Simulation summary

Within r2SCAN+rVV10, ordered Si0.25Ge0.75O2 [P1] (remark: doubtful: it includes the strain energy of another functional's geometry) is found to have an energy of mixing ΔE_mix (reference states: GeO2 and SiO2, both in space group Ama2) of 6.646 meV/atom.